Calculated properties

Within r2SCAN ΔSCF, an O atom (neighbours Zn at 1.98 Å (which has 4 O), In at 2.03 Å (4 O), In at 2.13 Å (6 O); 2.42 Å from the defect) at an O vacancy (charge +2; the missing O was bonded to 1 In, 1 Ga and 2 Zn; nearest metals Zn at 2.1 Å, Zn at 2.3 Å, In at 2.5 Å, Zn at 3.0 Å and Ga at 3.1 Å) in amorphous InGaZnO4 (cooled at 3 K/ps) (remark: not checked against measurements; a learned potential made the glass; includes a lasting rearrangement of the glass; without the cell's charged background, about 0.2 eV higher per unit of positive charge) is found to have a XPS chemical shift ΔEb of the O 1s level relative to its mean in the defect-free film of 0.38 eV. Within HSE06 ΔSCF on r2SCAN geometries, an O atom (of a hydroxyl; neighbours Ga at 1.88 Å (which has 4 O), Ga at 1.96 Å (4 O); H at 0.991 Å; 0.99 Å from the defect) at interstitial H (charge +1; as a hydroxyl; nearest metals Ga at 2.4 Å, Ga at 2.4 Å, In at 2.9 Å, In at 3.1 Å and Ga at 3.1 Å) in amorphous In-Ga-Zn oxide (In:Ga:Zn = 2:2:1) (remark: a learned potential made the glass; without the cell's charged background, about 0.2 eV higher per unit of positive charge) is found to have a XPS chemical shift ΔEb of the O 1s level relative to its mean in the defect-free film of 1.70 eV. An O atom (bonded to C, and to Ru of the surface) of intact adsorbed CF3COOH on uncovered (0001) face of ruthenium (coverage 0.99 per nm²) was studied in RPBE ΔSCF on r2SCAN+rVV10 geometries (remark: not checked against measurements), where its O 1s CLS vs. C-bonded O in gas-phase CF₃COOH (WF of the adsorbate-free surface added) equals -4.12 eV. An O atom (bonded to 1 Ge at 1.76 Å and 3 Hf at 2.21 to 2.60 Å; 0.9 Å into the amorphous HfO2 from the interface) in a stack of (001)Ge/HfO₂ structure was studied in PBEsol ΔSCF on HSE06 geometries (remark: atoms' shifts narrowly missed their lab check; one small model of the interface), where its O 1s core-electron binding energy shift (ΔCEBE), with the a-HfO₂ interior average set to zero equals 0.46 eV, its O 1s binding-energy shift in the initial-state approximation, referenced to the mean line inside the amorphous HfO₂ layer equals 0.82 eV and its O 1s final-state shift vs. the mean BE inside the a-HfO₂ layer equals -0.36 eV. Ge on Si's site next to interstitial O in α-quartz SiO2 (P3221) (charge 0, atom: O with 1 O at 1.48 Å and 1 Si at 1.66 Å, part of the defect) was studied in r2SCAN ΔSCF (remark: such values missed their lab check), where its O 1s core-level binding energy shift from the defect-free crystal equals 0.86 eV, its initial-state term of ΔEB(O 1s) (defective minus perfect crystal) equals 1.39 eV and its final-state term of the O 1s CLS (referenced to the defect-free bulk) equals -0.53 eV. A Nb atom occupying a Zr lattice site in monoclinic ZrO₂ (charge +1, atom: O with 1 Nb at 1.92 Å and 2 Zr at 2.16 to 2.24 Å, 1.9 Å from the defect) was studied in HSE06 ΔSCF on r2SCAN geometries (remark: such values missed their lab check), where its O 1s binding energy shift with respect to the corresponding site in the pristine bulk equals 0.69 eV and its O 1s binding energy minus its site-averaged value in the defect-free lattice equals 0.44 eV. Within PBEsol ΔSCF on r2SCAN geometries, a Ge atom occupying a Hf lattice site in HfSiO₄ (I4₁/amd) (charge -2, atom: O with 1 Si at 1.60 Å and 1 Hf at 2.12 Å, 2.2 Å from the defect) (remark: such values missed their lab check) is found to have an O 1s core-level binding energy shift from the defect-free crystal of -1.29 eV. An O atom (in O3Ru; bonded to Ru; one of 2 alike) of reacted RuO4 (split into O3Ru (on Ge and Si) and O (on Si)) on Si0.5Ge0.5(100)-(2×1), with one H on each dimer atom (coverage 0.82 per nm²) was studied in PBEsol ΔSCF on r2SCAN+rVV10 geometries (remark: not checked against measurements; one random arrangement of the alloy; other products may be lower; less sure, as electrons probably drifted into a level that the hole pulls down), where its O 1s binding energy shift relative to O bonded to Ru in gas-phase RuO₄ equals -4.21 eV. Within HSE06 ΔSCF on r2SCAN+rVV10 geometries, an O atom (bonded to C) of intact adsorbed COS on clean Si(100)-p(2×2) surface with asymmetric dimers (coverage 0.85 per nm²) (remark: not checked against measurements; partly dissociated, with a bond stretched by over 18%; less sure, as electrons probably drifted into a level that the hole pulls down) is found to have an O 1s binding energy shift relative to O bonded to C in gas-phase COS of -4.18 eV. An O atom (in CH3O3S; bonded to S, and to Al of the surface) of reacted MeSO3H (split into CH3O3S (on Al) and H (on O)) on am-Al₂O₃ with a surface OH concentration of 7.2 per nm² (coverage 0.90 per nm²) was studied in PBEsol ΔSCF on r2SCAN+rVV10 geometries (remark: not checked against measurements; one small patch, and a learned potential made the glass; the surface is metastable, as it has a lower form; other products may be lower), where its chemical shift ΔEb of the O 1s photoelectron line against S-bonded O in methanesulphonic acid vapour equals -0.82 eV. Within HSE06 ΔSCF, an O atom (bonded to 1 Ga at 1.88 Å, 1 Zn at 1.91 Å, 1 Cu at 2.09 Å and 1 In at 2.27 Å; bonded to the added Cu; 3.4 Å into the amorphous InGaZnO4 from the interface) at Cu on Ga's site with added H (charge 0; spin moment 1 μB; 1.6 Å into the amorphous InGaZnO4 from the interface) in a stack of amorphous Al2O3 on amorphous InGaZnO4 (remark: atoms' shifts narrowly missed their lab check; one small model of the interface; the mean of any spin-split line) is found to have an O 1s core-level shift (CLS) referenced to the same atom in the defect-free cell of -0.56 eV. An O atom (neighbours Ga at 1.90 Å (which has 5 O), Zn at 2.09 Å (5 O), In at 2.10 Å (5 O), Zn at 2.12 Å (4 O); 3.79 Å from the defect) at interstitial H (charge -1; as H on metal; nearest metals Zn at 1.6 Å, Zn at 1.9 Å, Zn at 2.8 Å, Zn at 3.0 Å and In at 3.1 Å) in amorphous indium gallium zinc oxide with an atomic ratio of In:Ga:Zn = 2:1:3 was studied in LAK ΔSCF on r2SCAN geometries (remark: not checked against measurements; a learned potential made the glass; the structure isn't a minimum in HSE06; usually not the lowest form at this charge; without the cell's charged background, about 0.2 eV higher per unit of positive charge), where its XPS chemical shift ΔEb of the O 1s level relative to its mean in the defect-free film equals -0.05 eV. Within HSE06 ΔSCF on r2SCAN geometries, an O atom (of a hydroxyl; neighbours In at 2.24 Å (which has 6 O), In at 2.26 Å (6 O), In at 2.27 Å (6 O); H at 0.996 Å; 1.0 Å from the defect) at interstitial H (charge -1; as a hydroxyl; nearest metals In at 2.9 Å, In at 2.9 Å, In at 2.9 Å, In at 3.0 Å and In at 3.0 Å) in amorphous form of In₂O₃ (remark: a learned potential made the glass; it may ionize in a larger cell; metals trap two of the electrons, and in HSE06 such forms are almost never as stable as charge +1; includes a lasting rearrangement of the glass; without the cell's charged background, about 0.2 eV higher per unit of positive charge) is found to have a XPS chemical shift ΔEb of the O 1s level relative to its mean in the defect-free film of 1.77 eV. Within PBEsol ΔSCF on HSE06 geometries, an O atom (bonded to 2 Si at 1.64 Å with an angle of 144°; 4.1 Å from the defect's centre; 0.1 Å into the Si from the interface) at a Si dangling bond (backed by three Si) (charge 0; spin moment 1 μB; 0.6 Å into the Si from the interface) in a stack of HfSiO4 on Si(001) (remark: atoms' shifts narrowly missed their lab check; one small model of the interface; the mean of any spin-split line) is found to have an O 1s core-level shift (CLS) referenced to the same atom in the defect-free cell of 0.01 eV. Within r2SCAN ΔSCF, an O atom (neighbours Ga at 1.79 Å (which has 4 O), Zn at 1.86 Å (4 O), Zn at 1.95 Å (3 O); 2.41 Å from the defect) at an O vacancy holding two H (charge 0; as two H on metals; the missing O was bonded to 1 In, 1 Ga and 2 Zn; nearest metals In at 1.9 Å, Zn at 2.4 Å, Zn at 2.4 Å, Ga at 2.7 Å and Zn at 3.4 Å) in amorphous indium gallium zinc oxide with an atomic ratio of In:Ga:Zn = 1:1:2 (remark: not checked against measurements; a learned potential made the glass; includes a lasting rearrangement of the glass) is found to have a XPS chemical shift ΔEb of the O 1s level relative to its mean in the defect-free film of 0.25 eV. Within r2SCAN ΔSCF, a hydroxyl's O at interstitial H (charge -1; with two electrons trapped on metals) in amorphous indium gallium zinc oxide with an atomic ratio of In:Ga:Zn = 3:1:1 (remark: a learned potential made the glass; without the cell's charged background, about 0.2 eV higher per unit of positive charge; most sites may ionize in a larger cell; most sites include a lasting rearrangement of the glass; most sites are probably less stable than at charge +1) is found to have an O 1s XPS binding-energy shift from the element's mean in the defect-free film (15-site average) of 1.20 eV, a lowest O 1s core-level shift among 15 sites, relative to the mean O 1s binding energy of the defect-free film of 0.50 eV, a ΔBE(O 1s) relative to the O mean in the defect-free film (max of 15 sites) of 1.78 eV, an average O 1s binding energy shift of the 5 O atoms coordinated by 2 In, with respect to the O average in the defect-free film of 1.07 eV and a relative O 1s binding energy (O mean in the defect-free film set to zero), mean across the 3 sites with 2 In + 1 Zn coordination of 0.95 eV. Within LAK ΔSCF on r2SCAN geometries, an O atom (neighbours Ga at 1.80 Å (which has 4 O), Ga at 1.82 Å (5 O), Ga at 2.26 Å (5 O); 2.73 Å from the defect) at interstitial H (charge -1; as H on metal; nearest metals Ga at 1.7 Å, Ga at 2.0 Å, Ga at 2.2 Å, Ga at 2.7 Å and Ga at 2.9 Å) in amorphous oxide of Ga and Zn in the atomic ratio 5:1 (remark: not checked against measurements; a learned potential made the glass; usually not the lowest form at this charge; without the cell's charged background, about 0.2 eV higher per unit of positive charge) is found to have a XPS chemical shift ΔEb of the O 1s level relative to its mean in the defect-free film of -0.52 eV. An O atom (bonded to 2 Al at 1.80 to 1.88 Å and 1 Zn at 1.90 Å; 2.8 Å from the defect's centre; 0.1 Å into the amorphous InGaZn4O7 from the interface) at C on O's site with added H (charge +4; spin moment 1 μB; 1.6 Å into the amorphous InGaZn4O7 from the interface) in a stack of Al₂O₃ on InGaZn₄O₇ (both amorphous) was studied in PBEsol ΔSCF on HSE06 geometries (remark: atoms' shifts narrowly missed their lab check; one small model of the interface; the mean of any spin-split line; includes a wider rearrangement of the stack; a lower structure may be missing), where its O 1s core-level shift with respect to the mean binding energy in the interior of a-InGaZn₄O₇ without the defect equals 0.80 eV. Within r2SCAN ΔSCF, an As atom occupying a Hf lattice site in m-HfO₂ (charge -1, atom: O with 3 Hf at 2.08 to 2.13 Å and 1 As at 2.60 Å, 2.6 Å from the defect) (remark: such values missed their lab check) is found to have an O 1s binding energy shift with respect to the corresponding site in the pristine bulk of -0.90 eV, an O 1s binding energy minus its site-averaged value in the defect-free lattice of -0.66 eV, an O 1s BE shift due to initial-state effects, relative to the same lattice site in the pristine bulk of -0.78 eV and a final-state relaxation contribution to the O 1s BE shift from the perfect-lattice value at the same site of -0.12 eV. A defect pair of a Li atom occupying a Zn lattice site and a Ga atom occupying a Zn lattice site in ZnO (charge 0, atom: O with 1 Ga at 1.84 Å, 2 Zn at 1.98 Å and 1 Li at 2.06 Å, 1.8 Å from the defect) was studied in PBEsol ΔSCF on r2SCAN geometries (remark: such values missed their lab check), where its O 1s core-level binding energy shift from the defect-free crystal equals 0.15 eV. An O atom (bonded to 3 Hf at 2.08 to 2.27 Å; 2.3 Å from the defect's centre; 4.7 Å into the monoclinic HfO2(010) from the electrode's outer plane) at an O vacancy (4.3 Å into the monoclinic HfO2(010) from the electrode's outer plane) in a stack of monoclinic HfO2(010) between TiN(001) electrodes with 3.7 more O per nm² was studied in PBEsol ΔSCF on r2SCAN geometries (remark: atoms' shifts narrowly missed their lab check; one small model of the interface; includes a wider rearrangement of the stack; the shift's zero is unsure by a few tenths of an eV), where its BE(O 1s) − mean BE(O 1s in defect-free monoclinic HfO₂(010), 3–5.5 Å from the metal) equals 0.02 eV, its O 1s initial-state BE shift relative to the average for atoms between 3 and 5.5 Å from the metal in pristine monoclinic HfO₂(010) equals 0.15 eV and its total minus initial-state O 1s binding-energy shift, both referenced to the average 3–5.5 Å from the metal in monoclinic HfO₂(010) without the defect equals -0.13 eV. An O atom (bonded to 3 Ti at 2.05 to 2.36 Å and 1 Hf at 2.08 Å; 2.1 Å from the defect's centre; 1.3 Å outside the electrode's outer plane that the polarization points towards) at interstitial H (2.5 Å into the orthorhombic Hf0.5Zr0.5O2 from the electrode's outer plane that the polarization points towards) in a stack of orthorhombic Hf₀.₅Zr₀.₅O₂ sandwiched between two TiN(111) electrodes with 5.6 extra O/nm² was studied in PBEsol ΔSCF on r2SCAN geometries (remark: atoms' shifts narrowly missed their lab check; one small model of the interface; the oxide has a head-to-head domain wall), where its O 1s core-level shift (CLS) referenced to the same atom in the defect-free cell equals -0.45 eV, its O 1s binding-energy shift excluding final-state screening, vs. the same atom with no defect equals -0.40 eV and its screening part of the defect-induced O 1s core-level shift (same atom, with vs. without the defect) equals -0.05 eV. An O atom (neighbours Ga at 1.91 Å (which has 5 O), In at 2.09 Å (5 O), In at 2.35 Å (6 O), In at 2.40 Å (6 O); 2.88 Å from the defect) at an O vacancy (charge +2; the missing O was bonded to 2 In and 1 Ga; nearest metals In at 2.1 Å, Ga at 2.4 Å, In at 2.8 Å, In at 3.1 Å and In at 3.5 Å) in amorphous oxide of In and Ga in the atomic ratio 3:1 was studied in HSE06 ΔSCF on r2SCAN geometries (remark: not checked against measurements; a learned potential made the glass; includes a lasting rearrangement of the glass; without the cell's charged background, about 0.2 eV higher per unit of positive charge), where its XPS chemical shift ΔEb of the O 1s level relative to its mean in the defect-free film equals 0.12 eV. Within HSE06 ΔSCF on r2SCAN geometries, an O atom (neighbours Zn at 1.94 Å (which has 4 O), Ga at 2.06 Å (5 O), Zn at 2.12 Å (5 O), In at 2.30 Å (5 O); 3.25 Å from the defect) at an O vacancy (charge 0; the missing O was bonded to 3 In and 1 Zn; nearest metals In at 1.8 Å, Zn at 1.8 Å, In at 2.5 Å, In at 3.1 Å and Zn at 3.6 Å) in amorphous indium gallium zinc oxide with an atomic ratio of In:Ga:Zn = 4:2:3 (remark: not checked against measurements; a learned potential made the glass) is found to have a XPS chemical shift ΔEb of the O 1s level relative to its mean in the defect-free film of -0.35 eV.